Relaxed structures from a DFT study of an NbOI2-type monolayer of TaOBrI (Br above, I below)

They can include metastable forms, forms that only their symmetry keeps from distorting, and reference structures, such as a clean host or a free molecule. Many lattices were held, and may come from another functional.

A free-standing sheet (2 Br, 2 I, 2 O and 2 Ta atoms), relaxed in r2SCAN+rVV10:
8
Lattice="3.8525 0 0 0 7.2105 0 0 0 19" pbc="T T F"
I 0.05 0 7.287
I 0.05 3.605 7.67
Ta 0.05 1.505 9.599
O 1.976 1.562 9.604
O 1.976 5.648 9.604
Ta 0.05 5.706 9.599
Br 0.05 3.605 11.315
Br 0.05 0 11.713

A free-standing sheet (2 Br, 2 I, 2 O and 2 Ta atoms), relaxed in r2SCAN+rVV10 with the lattice free:
8
Lattice="3.8525 0.0002 0 -0.0004 7.2112 0 0 0 19" pbc="T T F"
I 0.05 0 7.287
I 0.05 3.606 7.67
Ta 0.05 1.505 9.599
O 1.976 1.562 9.604
O 1.976 5.649 9.604
Ta 0.05 5.706 9.599
Br 0.05 3.606 11.315
Br 0.05 0 11.713

A free-standing sheet (2 Br, 2 I, 2 O and 2 Ta atoms), relaxed in r2SCAN:
8
Lattice="3.8589 0 0 0 7.2472 0 0 0 19" pbc="T T F"
I 0.05 0 7.289
I 0.05 3.624 7.672
Ta 0.05 1.511 9.599
O 1.979 1.567 9.605
Ta 0.05 5.736 9.599
O 1.979 5.68 9.605
Br 0.05 3.624 11.311
Br 0.05 0 11.711

A free-standing sheet (2 Br, 2 I, 2 O and 2 Ta atoms), relaxed in r2SCAN with the lattice free:
8
Lattice="3.859 0.0002 0 -0.0003 7.2473 0 0 0 19" pbc="T T F"
I 0.05 0 7.289
I 0.05 3.624 7.673
Ta 0.05 1.511 9.599
O 1.979 1.567 9.605
Ta 0.05 5.736 9.599
O 1.979 5.681 9.605
Br 0.05 3.624 11.311
Br 0.05 0 11.711

A free-standing sheet (2 Br, 2 I, 2 O and 2 Ta atoms), relaxed in PBEsol:
8
Lattice="3.8534 0 0 0 7.1828 0 0 0 19" pbc="T T F"
I 0.05 0 7.307
I 0.05 3.591 7.681
Ta 0.05 1.509 9.598
O 1.976 1.565 9.599
O 1.976 5.617 9.599
Ta 0.05 5.674 9.598
Br 0.05 3.591 11.301
Br 0.05 0 11.693

A free-standing sheet (2 Br, 2 I, 2 O and 2 Ta atoms), relaxed in PBEsol with the lattice free:
8
Lattice="3.8533 0.0002 0 -0.0004 7.1829 0 0 0 19" pbc="T T F"
I 0.05 0 7.307
I 0.05 3.591 7.681
Ta 0.05 1.509 9.598
O 1.976 1.566 9.599
O 1.976 5.617 9.599
Ta 0.05 5.674 9.598
Br 0.05 3.591 11.301
Br 0.05 0 11.693

A free-standing sheet (2 Br, 2 I, 2 O and 2 Ta atoms), relaxed in LDA:
8
Lattice="3.8319 0 0 0 7.1227 0 0 0 19" pbc="T T F"
I 0.05 0 7.319
I 0.05 3.561 7.688
Ta 0.049 1.499 9.598
O 1.966 1.557 9.596
Ta 0.05 5.624 9.598
O 1.965 5.566 9.596
Br 0.05 3.561 11.291
Br 0.05 0 11.681

A free-standing sheet (2 Br, 2 I, 2 O and 2 Ta atoms), relaxed in LDA with the lattice free:
8
Lattice="3.8318 0.0002 0 -0.0005 7.1225 0 0 0 19" pbc="T T F"
I 0.05 0 7.32
I 0.049 3.561 7.688
Ta 0.049 1.499 9.598
O 1.965 1.557 9.596
Ta 0.049 5.624 9.598
O 1.965 5.566 9.596
Br 0.049 3.561 11.291
Br 0.05 0 11.68
